Calculated properties

## LuZn2 (space group P6/mmm)
r2SCAN+SOC results
mean density of states in a window of roughly ±0.2 eV centred on EF: 0.487 states/eV per atom
mean Fermi velocity ⟨vF⟩: 6.779 10⁵ m/s